Compound  System  Method  Remark  In 1s BE shift (initial state only) vs. mean In BE of the defect-free film [eV]  Defect-induced initial-state shift in the In 1s binding energy of the same atom [eV]
low-density non-crystalline InGaZnO4 (mass density 4.75 g/cm³)  In atom (with a share of the trapped electrons; neighbours O at 2.15, 2.22 and 2.36 Å; nearest metal Zn at 2.72 Å; 3.9 Å from the defect) at interstitial H (charge -1; as a hydroxyl; nearest metals Zn at 2.5 Å, Zn at 2.5 Å, Zn at 3.2 Å, Ga at 3.6 Å and In at 3.6 Å)  r²SCAN  not checked against measurements; a learned potential made the glass; metals trap two of the electrons, and in HSE06 such forms are almost never as stable as charge +1; without the cell's charged background, about 0.2 eV higher per unit of positive charge; with the core hole its sign may differ  -0.09  -0.18
amorphous In-Ga-Zn-O (In:Ga:Zn = 3:1:1)  In atom (bonded to 6 O; 3.82 Å from the defect) at interstitial H (charge +1; as a hydroxyl; nearest metals Ga at 2.4 Å, Zn at 2.7 Å, Zn at 2.8 Å, Zn at 2.9 Å and Ga at 3.0 Å)  r²SCAN  not checked against measurements; a learned potential made the glass; without the cell's charged background, about 0.2 eV higher per unit of positive charge; with the core hole its sign may differ  0.59  0.00
amorphous In-Ga-Zn oxide (In:Ga:Zn = 4:1:1)  In atom (bonded to 5 O; 3.48 Å from the defect) at an O vacancy holding one H (charge +1; as H on metal; the missing O was bonded to 4 In; nearest metals In at 2.0 Å, In at 2.3 Å, In at 2.6 Å, In at 2.6 Å and In at 3.5 Å)  r²SCAN  not checked against measurements; a learned potential made the glass; without the cell's charged background, about 0.2 eV higher per unit of positive charge; with the core hole its sign may differ  0.47  0.09
amorphous In-Ga-Zn oxide (In:Ga:Zn = 5:1:3)  In atom (bonded to 5 O; 3.99 Å from the defect) at an O vacancy holding one H (charge +1; as H on metal; the missing O was bonded to 2 In, 1 Ga and 1 Zn; nearest metals In at 2.0 Å, In at 2.2 Å, Zn at 2.5 Å, Ga at 2.8 Å and Zn at 3.6 Å)  r²SCAN  not checked against measurements; a learned potential made the glass; the structure isn't a minimum in HSE06; without the cell's charged background, about 0.2 eV higher per unit of positive charge; with the core hole its sign may differ  0.29  0.11